Calculated properties

r2SCAN + T-matrix and Boltzmann transport gives F_As in cubic BAs (F-43m) (1E20 defects/cm3, defect charge +1 e, 1 unpaired e⁻, F relaxed away from the ideal site, free-carrier scattering not included) (remark: this method missed its lab check on dopants that give free carriers; leaves out scattering by the defect's spin or reorientation) a κL reduction at 300 K of 94 % and an extra thermal resistivity at T = 300 K of 10 m K/kW.
HSE06 (partly with r2SCAN force constants) + T-matrix and Boltzmann transport gives F on C's site in 4H-SiC (P63mc) (4H polytype, hexagonal (h) C site, charge +3, no free-carrier scattering, 1e20 defects/cm³, averaged over directions) (remark: the same calculation in r2SCAN missed its lab check on dopants that give free carriers; the defect's scattering is probably a little low; rough, as a distortion around the defect is nearly unstable) a κL reduction at 300 K of 59 % and an extra thermal resistivity at T = 300 K of 3.1 m K/kW.
PBEsol (partly with r2SCAN force constants) + T-matrix and Boltzmann transport predicts that a vacancy on Si's site in diamond cubic Si (Fd-3m) (charge +2, no free-carrier scattering, 1e20 defects/cm³) (remark: the same calculation in r2SCAN missed its lab check on dopants that give free carriers; the change in the bonds probably reaches beyond the atoms calculated; from a small supercell, whose images affect the defect strongly; a lower structure may have been missed; this charge state may not be the stable one; rough, as an atom is too loosely held to be harmonic; sensitive to a small gap between the defect's levels) has a κL reduction at 300 K of 71 % and an extra thermal resistivity at T = 300 K of 19 m K/kW.
r2SCAN + T-matrix and Boltzmann transport gives Au_Al in AlN (1 × 10^20 defects per cm^3, each with charge +1 and 3 unpaired electrons, no scattering by free carriers, mean over crystal directions) (remark: this method missed its lab check on dopants that give free carriers; the defect's scattering is probably a little low; leaves out scattering by the defect's spin or reorientation) a κL reduction at 300 K of 67 % and an extra thermal resistivity at T = 300 K of 5.8 m K/kW.
PBEsol (partly with r2SCAN force constants) + T-matrix and Boltzmann transport gives Fe_i in bixbyite In2O3 (defect charge +2, spin moment 4 μB, concentration 1·10²⁰ cm⁻³, neglecting scattering by free electrons and holes) (remark: the same calculation in r2SCAN missed its lab check on dopants that give free carriers; the defect's scattering is probably a little low; leaves out scattering by the defect's spin or reorientation; may not be converged in the phonon mesh; rough, as an atom is too loosely held to be harmonic) a κL reduction at 300 K of 42 % and an extra thermal resistivity at T = 300 K of 56 m K/kW.